Calculations on a slab model of the (001) surface of LiI (thickness of about 15 Å, with substitution of the outermost Li by Ag) with HSE06@PBE yield a computed direct band gap of 3.535 eV.

Calculations on MnBi(10$\bar{1}$0) surface [P6$_{3}$/mmc] (d$_{slab}$ = 7.3 Å) with r²SCAN (remark: doubtful) yield a degree of spin polarisation around E$_{F}$ of -23.36 %.